Computed values

With r2SCAN shifted to the HSE06 gap, we obtain for Rb3AcV2O8 in P-3m1 a n(E ⊥ c) at 589 nm of 1.81 and an index of refraction for c-polarized light (589 nm) of 1.87.
With r2SCAN meta-GGA, we obtain for ScCu6Al6 in Immm an average Bader volume per Sc atom of 11.7 Å^3, an average Bader volume per Cu atom of 16.8 Å^3 and an average Bader volume per Al atom of 11.2 Å^3.
Calculations on V4GeC2 in Cmcm, no. 63 with r2SCAN meta-GGA yield a V 3d partial density of states at the Fermi level per eV per V atom of 0.95, a Ge 4s partial density of states at the Fermi level per eV per Ge atom of 0.009, a Ge 4p partial density of states at the Fermi level per eV per Ge atom of 0.089 and a C 2p partial density of states at the Fermi level per eV per C atom of 0.057.
Calculations on FeTi4(PO4)6 in P-1, no. 2 with r2SCAN+U yield a modulus of elasticity in shear of 53.8 GPa, a tensile modulus of 140 GPa, a Poisson's ratio ν of 0.30, a mass per unit volume of 3.08 g/cc, a K of 110 GPa and an elastic anisotropy index Aᵁ of 0.61.